Simulation summary

Calculations on Au$_4$K$_2$Rb$_2$S$_3$Se in Imm2, orthorhombic with DFT (r2SCAN) yield an electron effective mass of 0.42 electron masses.
With HLE17, we obtain for Ra2AsI in R-3m an electron effective mass of 0.57 electron masses.
Calculations on Br$_4$Li$_2$Zn in I-4, tetragonal with DFT (LDA) yield an electron effective mass of 0.35 electron masses.
With DFT (LDA), we obtain for Ga$_2$Ge$_2$O$_7$ in C2/m, monoclinic an electron effective mass of 0.27 electron masses.
With rVV10, we obtain for Ga$_2$S$_3$Te$_2$ in C2/m, monoclinic an electron effective mass of 0.13 electron masses.
With DFT (PBEsol), we obtain for BiKLiRb in P2$_1$/m, monoclinic an electron effective mass of 0.10 electron masses.
With DFT (PBEsol), we obtain for GeMg$_2$N$_4$Sn in I-4, tetragonal an electron effective mass of 0.18 electron masses.
Calculations on AgZnInSe3 in Cm with DFT (r2SCAN) yield an electron effective mass of 0.08 electron masses.
Calculations on H$_5$KMgNa$_2$ in Immm, orthorhombic with r2SCAN+D4 yield an electron effective mass of 0.54 electron masses.
With rVV10, we obtain for Cl$_6$Li$_2$Zr in R-3, rhombohedral (remark: doubtful) an electron effective mass of 3.29 electron masses.
With DFT (LDA), we obtain for GeMgN$_2$ in I-42d, tetragonal an electron effective mass of 0.25 electron masses.
Calculations on ZnC$_4$H$_4$Se$_3$S in P1, triclinic with DFT (r2SCAN) (remark: doubtful: two programs disagree under PBEsol) yield an electron effective mass of 2.16 electron masses.
Calculations on S$_2$Se$_3$Te$_2$Zn$_7$ in R3m, rhombohedral with DFT (r2SCAN) yield an electron effective mass of 0.15 electron masses.
Calculations on AsCu$_2$LiS$_4$ in I-42m, tetragonal with r2SCAN+SOC (remark: doubtful) yield an electron effective mass of 0.89 electron masses.
With mTASK, we obtain for Br$_6$CsInZn in P312, trigonal an electron effective mass of 1.92 electron masses.
Calculations on CaFO in C2/m, monoclinic with DFT (PBEsol) yield an electron effective mass of 1.35 electron masses.
Calculations on Sr2SeF2 in I4/mmm with hybrid DFT (HSE06) (remark: doubtful) yield an electron effective mass of 0.31 electron masses.
Calculations on LiAgS in F-43m with M11-L yield an electron effective mass of 0.18 electron masses.
With hybrid DFT (HSE06), we obtain for GeSi$_5$Sn$_2$ in Pmm2, orthorhombic an electron effective mass of 0.27 electron masses.
Calculations on InO$_4$P in I-4, tetragonal with MGGAC yield an electron effective mass of 0.62 electron masses.
With MN15-L, we obtain for AtCl$_2$Li$_3$ in Imm2, orthorhombic an electron effective mass of 0.42 electron masses.
Calculations on Al$_2$SSe$_2$ in Imm2, orthorhombic with rMGGAC yield an electron effective mass of 0.39 electron masses.
With SCAN+rVV10, we obtain for FrInO$_2$ in I-42d, tetragonal an electron effective mass of 0.28 electron masses.
Calculations on BiLaO$_6$Sc$_2$ in R3, rhombohedral with DFT (PBEsol) yield an electron effective mass of 0.68 electron masses.